When the band of the C-H stretch of CH3 bonded to N (one mode per cell) at the reacting site after the step SiMe3(NMe2) → SiMe3* + NMe2* on siloxane-terminated α-quartz SiO2(0001) (supercell cross-section 1.4 nm²) is calculated with rev-vdW-DF2 (remark: not checked against measurements; the product may have lower forms), the absolute IR intensity A per cell (E-field perpendicular to the surface) is 0.1 km/mol.
When the band of the antisymmetric N-C stretch of CH3 bonded to N (one mode per cell) at the reacting site after the step N-Hf(NH2)(NMe2)2* + NH3 → N-Hf(NH2)2(NMe2)* + HNMe2 (earlier: Hf(NMe2)4 binds at N-H and loses NMe2 as HNMe2, then NH3 replaces the grafted group's NMe2 with NH2, releasing HNMe2) on β-Si3N4(0001) with NH2 and NH coverages of 6.0 and 6.0 nm⁻² (supercell cross-section 1.5 nm²) is calculated with DFT-PBEsol (remark: not checked against measurements; another conformer than in r2SCAN+rVV10; the product may have lower forms; rough, from few k-points), the infrared intensity per cell, sum of the two in-plane polarizations is 50 km/mol.
We ran r²SCAN+rVV10 on the band of the scissor of BH2 bonded to C and Si (one mode per cell) at the reacting site after the step BH3(g) → BH2* + H* (at the two atoms of one dimer (bare Si and bare C)) on adsorbate-free Si(001)-(2x1) (supercell cross-section 2.4 nm²) (remark: not checked against measurements; the product may have lower forms) and found that its absolute IR intensity A per cell (E-field perpendicular to the surface) is 9.6 km/mol.
We ran rev-vdW-DF2 on the band of the rock of CH3 bonded to two Rh (the lower in wavenumber of 2 such; one mode per cell) at the reacting site after the step AlMe3 → AlMe2* + Me* on clean Rh(111) (supercell cross-section 1.0 nm²) (remark: not checked against measurements; the product may have lower forms) and found that its absolute IR intensity A per cell (E-field perpendicular to the surface) is 4.1 km/mol.
We ran rev-vdW-DF2 on the band of the antisymmetric C-H stretch of CH2 bonded to C and Zn (mixed with the antisymmetric C-H stretch of CH3 bonded to C; one mode per cell) at the reacting site after the step O-SiMe3* + ZnEt2 → O-ZnEt* + SiMe3Et (earlier: SiMe3(NMe2) binds at O-H and loses NMe2 as HNMe2) on OH-terminated α-Al2O3(0001) with 15.3 bridging OH nm⁻² (supercell cross-section 1.4 nm²) (remark: not checked against measurements; the product may have lower forms) and found that its absolute IR intensity A per cell (E-field perpendicular to the surface) is 0.2 km/mol.
When the band of the O-H stretch of hydrogen-bonded OH bonded to two Hf (the higher in wavenumber of 2 such; one mode per cell) at the reacting site after the step O-H* + MoO2Cl2 → O-MoO2Cl* + HCl on hydroxylated monoclinic HfO2(001) (bridging OH density 7.6 nm⁻²) (supercell cross-section 1.1 nm²) is calculated with DFT-PBEsol (remark: not checked against measurements; the product may have lower forms; rough, from few k-points), the infrared intensity per cell, sum of the two in-plane polarizations is 1900 km/mol.
We ran DFT-PBEsol on the band of the symmetric Mo-O stretch of O bonded to Mo (one mode per cell) at the reacting site after the step O-H* + MoO2Cl2 → O-MoO2Cl* + HCl on amorphous InGaZnO4 with 6.9 OH/nm² (supercell cross-section 1.2 nm²) (remark: not checked against measurements; one small patch, and a learned potential made the glass; the product may have lower forms) and found that its absolute IR intensity A per cell (E-field perpendicular to the surface) is 29 km/mol.